We ran r2SCAN on the (111) face of DyCu4Au intermetallic (F-43m, No. 216) (top layer 3 Cu, then Au) and found that its work function φ is 4.2 eV.
We ran r²SCAN+rVV10 on Ca<sub>2</sub>GeBr<sub>6</sub> (P-31m, #162) and found that its V/N is 31 Å³ per atom.
When the (100) surface plane of K<sub>2</sub>Mo<sub>2</sub>O<sub>7</sub> (potassium dimolybdate) (P-1, #2) (top layer O, then O and O, from the bulk band edges) is calculated with HSE06, the ionization potential is 8.3 eV.
When the (10-14) surface of Al2(SeO4)3 (R-3) (ending in O over O and AlO, from the bulk band edges) is calculated with r2SCAN, the ionization potential is 8.6 eV.